## alpha-quartz GeO2 (P3121), Al on Ge's site next to interstitial H, charge 0, C1 symmetry
HSE06 at r²SCAN's lattice results
H-O bond distance at the defect site: 0.979 Å
H...O separation between the hydrogen of the defect and the closest acceptor it points towards: 2.102 Å
⟨d(Al–O)⟩ over 3 O neighbors of the defect Al: 1.714 Å

## θ-Al2O3 (C2/m), vacancy of Al next to interstitial H, charge 0, C1 symmetry
HSE06 at r²SCAN's lattice results
H-O bond distance at the defect site: 0.962 Å
H...O separation between the hydrogen of the defect and the closest acceptor it points towards: 2.12 Å

## rhombohedral lanthanum aluminate, nearest-neighbor Hᵢ–Ca_La pair, charge state 0, C1 symmetry
r²SCAN results
H-O bond distance at the defect site: 0.987 Å
H...O separation between the hydrogen of the defect and the closest acceptor it points towards: 1.694 Å
net μ_spin: 0 Bohr magnetons